DFT results

[transition-state theory on r2SCAN+rVV10] SiO₂ (amorphous) with 2.1 × 10¹⁴ OSiMe3/cm² and 2.1 × 10¹⁴ OH/cm², etch step (*O)3Si(OH) + HF(g) + H2O(g) → (*O)3SiF + H2O(g) + H2O(g) (HF replacing OH, with H2O as the proton's relay), surface Si with pre-reaction bonds to O of 1.60, 1.61, 1.62 and 1.65 Å, of which the 1.62 Å one breaks, lateral cell area 1.45 nm² (remark: this method missed its lab check on barriers; one patch of a glass that a learned potential made; one site of one small amorphous model; the products lie above the transition state): log10 of the rate constant of crossing the barrier in s⁻¹ (from the adsorbed state, 25 °C) = -0.5, log10 of the rate constant of crossing the barrier in s⁻¹ (from the adsorbed state, 250 °C) = 4.5, log10 of the rate constant of crossing the barrier in s⁻¹ (from the adsorbed state, 600 °C) = 7.1
[transition-state theory on r2SCAN+rVV10] clean GaP(110) surface, reaction As (adatom) + P (top layer) → As (top layer) + P (adatom) (an adatom's exchange into the top layer), surface supercell of 1.25 nm² (remark: not checked against measurements): log10 of the rate constant of crossing the barrier in s⁻¹ (400 °C) = 6.1, log10 of the rate constant of crossing the barrier in s⁻¹ (550 °C) = 7.3, log10 of the rate constant of crossing the barrier in s⁻¹ (700 °C) = 8.1
[transition-state theory on r2SCAN+rVV10] β-Si₃N₄ (0001) slab with 6.0 surface OH and 6.0 surface NH per square nanometer, etch step (*N)2(*NH)SiF + HF(g) + NH3(g) → (*N)2SiF2···*NH2 + NH3(g) (HF adding across the Si-N back bond (to *NH), with NH3 as the proton's relay), cell area 1.50 nm² (remark: this method missed its lab check on barriers; a lower path may exist; the surface is metastable, as it has a lower form): log10 of the rate constant of crossing the barrier in s⁻¹ (from the adsorbed state, 25 °C) = -14.6, log10 of the rate constant of crossing the barrier in s⁻¹ (from the adsorbed state, 250 °C) = -3.0, log10 of the rate constant of crossing the barrier in s⁻¹ (from the adsorbed state, 600 °C) = 3.3
[transition-state theory on r2SCAN+rVV10] fluorinated α-Al₂O₃(0001) with 10.2 F/nm², ligand transfer F* + Al(C2H5)3 → C2H5* + AlF(C2H5)2, which hands C2H5 to a top Al atom (originally bonded to 2 O and 2 F), cell area 1.37 nm² (remark: this method missed its lab check on barriers; a higher saddle may lie on the way; the products lie above the transition state; the starting site has a lower form): log10 of the rate constant of crossing the barrier in s⁻¹ (from the adsorbed state, 150 °C) = 11.6, log10 of the rate constant of crossing the barrier in s⁻¹ (from the adsorbed state, 250 °C) = 11.8, log10 of the rate constant of crossing the barrier in s⁻¹ (from the adsorbed state, 350 °C) = 12.0